Calculated properties

Q: What does DFT-r2SCAN give for the (010) surface of La3SbO3 (space group C2/m) (ending in La3SbO3 over La3SbO3)?
A: The position of filled surface states above the valence band edge is 0.25 eV, the lowest empty surface level below the bottom of the conduction band is 0.52 eV and the direction-averaged surface stress (tensile positive) is 0.0 N/m.

Task: estimate the DFT-r2SCAN result for the (001) surface of InGaN2 (space group I-42d) (ending in half a plane of N over InGa).
Answer: position of filled surface states above the valence band edge 0.30 eV, lowest empty surface level below the bottom of the conduction band 0.17 eV and direction-averaged surface stress (tensile positive) 2.3 N/m